Calculated properties

Formula, Space group, Case, Theory, Result
(311) L12 Ni3In surface, -, 5.6 Å slab, DFT (PBEsol), electronic density of states near the Fermi level (within about 0.2 eV) 1.205 states/eV per atom; electron spin polarization in an energy window around EF -43.51 %; maximum site-projected spin moment 0.514 Bohr magnetons
hexagonal Zr6GeSb2, P-62m, -, r2SCAN+SOC, electronic density of states near the Fermi level (within about 0.2 eV) 0.374 states/eV per atom